Calculated properties

HSE06 hybrid DFT gives Er$_{\mathrm{Nb}}$ in B-niobium pentoxide in C2/c, monoclinic a distance from the Er atom to its nearest neighbour, O (charge 0) of 2.14 Å, a displacement of the Er atom from the lattice site (charge 0) of 0.07 Å, a distance from the Er atom to its nearest neighbour, O (charge -2) of 2.10 Å and a displacement of the Er atom from the lattice site (charge -2) of 0.08 Å.